Calculations on Ce_Si in silicon (Si) with HSE yield a distance between Ce and its nearest neighbor Si in the +1 charge state of 2.73 angstrom, a Ce off-site displacement, q = +1 of 1.15 angstrom, a distance between Ce and its nearest neighbor Si in the 0 charge state of 2.77 angstrom, a Ce off-site displacement, q = 0 of 1.12 angstrom, a distance between Ce and its nearest neighbor Si in the -1 charge state of 2.77 angstrom and a Ce off-site displacement, q = -1 of 1.10 angstrom.